DFT results

Task: estimate the rev-vdW-DF2 result for the band of the Si-H stretch of SiH2 bonded to C and Ge (2 modes per cell) at the reacting site after the step SiH3CH3(g) → SiH2CH3* + H* (at the two atoms of one dimer (bare Si and bare Ge)) on bare Si(001)-2×1 (A_cell = 2.4 nm²) (remark: not checked against measurements; the product may have lower forms).
Answer: IR intensity per cell with the field normal to the surface 25 km/mol

Q: What does PBEsol give for the band of the rock of NH2 bonded to Si (3 modes per cell) at the reacting site before the step N-H* + Hf(OMe)4 → N-Hf(OMe)3* + MeOH on (0001) face of beta-Si3N4 carrying 6.0 NH2 sites and 6.0 NH sites per nm² (A_cell = 1.5 nm²) (remark: not checked against measurements; less sure, as it couples to atoms that were held)?
A: The IR intensity per cell with the field normal to the surface is 4.3 km/mol.

Task: estimate the rev-vdW-DF2 result for the band of the O-H stretch of hydrogen-bonded OH bonded to Si (the lower in wavenumber of 2 such; 7 modes per cell) on α-quartz SiO2(0001) with 9.7 geminal silanols per nm² (A_cell = 1.4 nm²) (remark: not checked against measurements).
Answer: IR intensity per cell with the field normal to the surface 41 km/mol

Task: estimate the PBEsol result for the band of the bend of OH bonded to two Hf (the 2nd highest in wavenumber of 5 such; one mode per cell) at the reacting site after the step O-H* + HfBr4 → O-HfBr3* + HBr on hydroxylated (-111)-oriented monoclinic HfO2 surface with 2.3 × 10¹⁴ terminal and 2.3 × 10¹⁴ bridging OH per cm² (A_cell = 1.3 nm²) (remark: not checked against measurements; the product may have lower forms).
Answer: IR intensity per cell with the field normal to the surface 10 km/mol